DFT results

At the r²SCAN level, LaAg2Si2 (I4/mmm) shows a shear modulus of 59.0 GPa, a Young's modulus of 147 GPa, a Poisson ratio of 0.25, a density of 6.90 g/cm³, a hydrostatic bulk modulus of 97.4 GPa and a universal anisotropy index of 0.23.
According to r²SCAN, Sc3PtAg2 (Cmmm) has a states at Fermi level with spin-orbit coupling of 0.64 per eV per atom.